Simulation summary

With SCAN+rVV10, we obtain for Hg3InGa2Te3I3 [P31m] an average volume per atom of 34 A^3/atom.

With AM05, we obtain for a palladium-on-germanium substitution (Pd_{Ge}) in α-quartz GeO2 (1 out of 9) (remark: doubtful: it includes the strain energy of another functional's geometry) a ΔE_sub of 6.6 eV.

With r2SCAN, we obtain for TiWSi2C4 [P3m1] a density of electronic states g(E) within roughly 0.4 eV on either side of the Fermi level of 0.260 states/eV per atom.

With PBEsol, we obtain for a neutral Au interstitial in Sr2Au3Bi [Fmmm] (36-atom cell) a density of electronic states g(E) within roughly 0.4 eV on either side of the Fermi level of 0.331 states/eV per atom.